compound  space group  case  functional  ²⁷Al quadrupolar coupling constant [MHz]  nuclear quadrupole coupling asymmetry η  spin density integrated over the atom's Voronoi cell [electrons]  local s-channel spin population (PAW-sphere projection) [electrons]  integrated p spin density inside the atomic PAW sphere [electrons]  d-projected spin magnetization within the atom's PAW sphere [electrons]
wurtzite AlN  P63mc  Li on Al's site next to Mg on Al's site, charge 0, spin 3/2, about Cs symmetry, nucleus: Al with 4 N at 1.87 to 1.89 Å, 3.74 Å from the atom with the most spin, mean of 2 alike  HSE06 hybrid DFT  4.05  0.62  -0.003  -0.003  -0.005  0.004
theta-Al2O3  C2/m  defect pair of magnesium on the aluminum site and hafnium on the aluminum site (Mg_Al–Hf_Al), charge -1, spin 1/2, on the Al site with 6 O at a mean 1.93 Å and the Al site with 6 O at a mean 1.93 Å, about C1 symmetry, nucleus: Al with 6 O at 1.80 to 1.98 Å, 3.06 Å from the atom with the most spin  HSE06 hybrid DFT  -4.72  0.88  0.010  0.007  0.003  0.001